DFT results

DFT-PBEsol gives corundum-type indium(III) oxide (-1.6% (0001) biaxial strain) a (0001) out-of-plane strain of 1.776 %.
DFT-PBEsol predicts that Sn5Ge6Si3 (R3m) (-1% (0001) biaxial strain) has a (0001) out-of-plane strain of 0.449 %.
DFT-PBE predicts that Ti3P2S3 (P-62m) (-1.5% (0001) biaxial strain) has a (0001) out-of-plane strain of 0.924 %.
DFT-PBE gives hafnium indium carbide MAX phase (+1.5% (0001) biaxial strain) a (0001) out-of-plane strain of -0.765 %.
DFT-PBEsol gives hexagonal molybdenum disilicide (+1.2% (0001) biaxial strain) a (0001) out-of-plane strain of -0.691 %.
DFT-PBE predicts that Hf2Ti3C2N3 (R3m) (-1.2% (0001) biaxial strain) has a (0001) out-of-plane strain of 0.689 %.
DFT (LDA) gives InAlN2 (P3m1) (-1.5% biaxial strain in the (0001) plane) a (0001) out-of-plane strain of 0.868 %.
DFT-PBEsol gives LiNbO3-type manganese metastannate (-1.5% (0001) biaxial strain) a (0001) out-of-plane strain of 1.731 %.
DFT-PBE gives Ga3B2As4Sb (R3m) (-1% biaxial strain in the (0001) plane) a (0001) out-of-plane strain of 0.368 %.
PBE+D3(BJ) gives MoW2NbSe8 (P3m1) (-2.4% (0001) biaxial strain) a (0001) out-of-plane strain of 1.017 %.
rev-vdW-DF2 gives NbCoSe4 (P-6m2) (-1.5% (0001) biaxial strain) a (0001) out-of-plane strain of 1.116 %.
DFT-r2SCAN gives WTa2HfC4 (R3m) (-3% (0001) biaxial strain) a (0001) out-of-plane strain of 2.125 %.
rev-vdW-DF2 predicts that Si3H (P-3m1) (-2% biaxial strain in the (0001) plane) has a (0001) out-of-plane strain of 1.327 %.
DFT (LDA) gives Mn2HfTiO6 (R3) (+0.5% biaxial strain in the (0001) plane) a (0001) out-of-plane strain of -0.517 %.
PBE+D3(BJ) gives Mo3NbS8 (P-6m2) (-3% (0001) biaxial strain) a (0001) out-of-plane strain of 1.014 %.
DFT-PBEsol gives ScBi2FeO6 (R3) (+1% biaxial strain in the (0001) plane) a (0001) out-of-plane strain of -0.848 %.
DFT-PBE predicts that Rh2O3 (R-3c) (+2% biaxial strain in the (0001) plane) has a (0001) out-of-plane strain of -2.394 %.
rev-vdW-DF2 gives NbWS3Se (P3m1) (+1.5% biaxial strain in the (0001) plane) a (0001) out-of-plane strain of -0.503 %.
DFT (LDA) gives Li2SnMoO6 (R-3) (-1.5% biaxial strain in the (0001) plane) a (0001) out-of-plane strain of 1.350 %.
rev-vdW-DF2 gives 2H-molybdenum ditelluride (P63/mmc) (+4.5% (0001) biaxial strain) a (0001) out-of-plane strain of -2.252 %.
DFT-PBE gives rhombohedral FeF3 (R-3c) (-1.5% biaxial strain in the (0001) plane) a (0001) out-of-plane strain of 0.495 %.
PBE+D3(BJ) gives Ga2TeSe (R3m) (-1% (0001) biaxial strain) a (0001) out-of-plane strain of 0.722 %.
DFT-PBE predicts that Al10NbTa (P312) (+0.75% (0001) biaxial strain) has a (0001) out-of-plane strain of -0.634 %.
DFT-PBEsol gives CuAuLi4Sb2 (R3m) (+2% (0001) biaxial strain) a (0001) out-of-plane strain of -0.571 %.